Simulation summary

- Co2PdSe4 (P1), P1 order: HSEsol theoretical bandgap 0.00 eV
- Ge6PtS2Se5 (C2/m, #12), pressure: 0.5 GPa: AM05 theoretical bandgap 0.00 eV
- AlNb2 (I4/mmm, #139): PET-OMAD-S (machine-learned potential) B_0 136 GPa
- ordered TiSe0.75S0.25 (C2, #5): HSE06 volume 16.2 Å^3/atom
- GaIr2U2 (P4/mbm, #127): rMS-RPBEl (remark: doubtful: it includes the strain energy of another functional's geometry) formation energy from the elements -0.40 eV/atom
- fcc silver, +0.75% isotropic strain within the (111) plane: PBEsol mean density of states in a window of roughly ±0.2 eV centred on E_F 0.264 states/eV per atom, mean carrier speed at the Fermi energy 14.17 10⁵ m/s
- Fe3Ir8 (C2/m, #12), +2.25% shear, axes [001] and [010]: HSE06 magnetic moment 0.97 μB per atom
- UPtSn (P-62m), +1.5% uniaxial strain along [1-100], other dimensions held: PBEsol magnetic moment 0.90 μB per atom
- FeO4Rh (I4_1md, #109): PBEsol magnetic moment 0.00 μB per atom
- CsLaO6Sn2 (P4/mmm, #123), under uniaxial strain of -1% in the [001] direction: r2SCAN (remark: doubtful) directionally averaged hole effective mass (harmonic mean) 2.061 m_0
- ordered In0.75Ga0.25Se (R3m, #160), -1% isotropic strain within the (0001) plane: r²SCAN+D3(BJ) ΔE vs. the undeformed cell 1.701 meV/atom, average in-plane stress (tensile positive) -0.946 GPa
- zinc selenate (I4_1/a, #88), under uniaxial strain of +0.75% in the [100] direction: rev-vdW-DF2 threshold energy for strong absorption (10 per micrometer) 3.492 eV, optical reflectance for 589 nm light 14.00 %, index of refraction at 589 nm 2.196, 589 nm extinction coefficient 0.000, index of refraction at 193 nm 2.122, 193 nm extinction coefficient 0.530
- GaGeV2 (P6_3/mmc, #194): v2-sregTM (remark: doubtful) mean density of states in a window of roughly ±0.2 eV centred on E_F 0.875 states/eV per atom
- MnNi4Pt4 (I4/mmm, #139): PBEsol volume 12.9 Å^3/atom
- CoPdPtSi3 (P4mm, #99), pressure: 15 GPa: r2SCAN unit-cell parameter a 2.827 Å, lattice constant c 9.056 Å, D_calc 10.20 g/cm^3, nearest-neighbor distance averaged over all atoms 2.467 Å, min. Co–1NN distance 2.353 Å, longest Co bond length in the first coordination shell 2.363 Å
- Ag3Cu2Gd6Zn (I4mm, #107): SevenNet-l3i5 (machine-learned potential) volume 23.6 Å^3/atom